First-principles data

According to hybrid DFT (HSE06), Li2RbCsS2 in P4mm, no. 99 has a calculated direct band gap of 3.739 eV.

At the hybrid DFT (HSE06) level, Ga4HgP4S in R3m, no. 160 shows a calculated direct band gap of 2.116 eV.